[B3LYP-D4/C-PCM with 12 explicit outer waters] [Zr(C6H4NO2)(OH)(H2O)5]2+ in water, dodecahedral, singlet, ligand bound by 1 carboxyl O and 1 ring N; ligand, in any protonation state: picolinate: mean bond length from Zr to the ligand's carboxyl O = 2.162 Å, mean bond length from Zr to the ligand's ring N = 2.425 Å, mean bond length from Zr to hydroxide = 2.004 Å, mean bond length from Zr to water = 2.283 Å, number of hydrogen bonds donated to the outer waters = 9, number of hydrogen bonds accepted from the outer waters = 4